First-principles data

Compound, Symmetry, System, Theory, Result
SnSi₂Ge₃, "P2₁, monoclinic", "Bi dopant on a Sn site, 1 in 4", PBEsol, calculated energy gap between occupied and unoccupied states 0.000 eV
Al₂Ni₃PdHf₂, "P3m1, trigonal", -, r2SCAN, unit-cell parameter a 4.100 Å; c lattice constant 8.179 Å
YSi₃, "I4/mmm, tetragonal", "In dopant on an Y site (17-fold site), 1 in 8", PBEsol, electronic DOS in a window of about ±0.4 eV centered on the Fermi energy 0.367 states/eV per atom
BiTl₂ScSe₄, "P2/m, monoclinic", "neutral Bi antisite on the Tl site (site 1 of 2), 32-atom cell, from the pure elements", r2SCAN, formation energy 2.0 eV